Simulation summary

a normal near-interface Ge-Ge bond with H introduced at the site in model 2 of the GeO2/Ge(001) stack (z = 0.0 Å into Ge, with z = 0 at interface 1) was studied in hybrid DFT (HSE06) (remark: one site in one model; the passivant doesn't stay bonded at the defect; not checked against measurements), where its H binding energy for a Fermi level at the top of the Ge valence band, measured from interstitial H lying 8.6 Å into the Ge (positive means bound) equals 1.65 eV, its binding energy relative to interstitial H at a depth of 8.6 Å in the Ge (positive if bound) with the Fermi level at Ge midgap equals 1.65 eV and its binding energy relative to interstitial H at a depth of 8.6 Å in the Ge (positive if bound) with the Fermi level at the Ge conduction band minimum equals 1.00 eV.